Computed values

formula	symmetry	case	theory	vacancy-induced change in total magnetic moment [μ_B]
Pt2LaSi2	P4/nmm	neutral vacancy on the lanthanum sublattice (VLa)	DFT (r2SCAN)	0.00
LiNb7O12	P21/c	neutral O vacancy	DFT (r2SCAN)	0.00
lead metaborate	Pccn	neutral vacancy on the oxygen sublattice (VO)	DFT (r2SCAN)	0.00
HfCd2SiO6	P21/c	neutral vacancy on the oxygen sublattice (VO)	DFT (r2SCAN)	0.00
HgCd2ZnO4	Pc	neutral Cd vacancy	DFT (r2SCAN)	0.00
Zr8O3N2	C2/m	neutral vacancy on the nitrogen sublattice (VN)	DFT (r2SCAN)	0.00
BiBa2CsI2	P-3m1	neutral vacancy on the iodine sublattice (VI)	r2SCAN+rVV10	1
TaO5As	P4/n	neutral vacancy on the oxygen sublattice (VO)	hybrid DFT (HSE06)	0.00